* NH₂* on NH-precovered Ru(0001), 9.8 NH nm⁻², 1.02 nm² cell: optB88-vdW//rev-vdW-DF2 (remark: the same calculation in rev-vdW-DF2 missed its lab check on clean surfaces; the layer rearranges into a higher form than its reference, and a lower one may exist) formation energy w.r.t. NH₃(g) + H₂(g) 0.05 eV, coverage-induced change in adsorption energy from the clean surface (positive if weaker) 0.78 eV
* CH₃CCHC(CH)O on the (321) surface of molybdenum: optB88-vdW//rev-vdW-DF2 (remark: the same calculation in rev-vdW-DF2 missed its lab check) formation energy E_f with respect to gaseous CH₄, H₂O and H₂ 3.13 eV
* interstitially incorporated N₂ molecule in amorphous InGaZnO₄ prepared by melt quenching at 3 K/ps, at a site beside a void where it rests at charge 0 as an N2 molecule, with N bonded to In at 2.54 Å, and N bonded to no metal, Fermi level at the conduction band minimum, against N2 gas: r2SCAN (remark: a learned potential made the glass; not checked against measurements; without dispersion; one site in one model) ΔEf (charge 0) 1.14 eV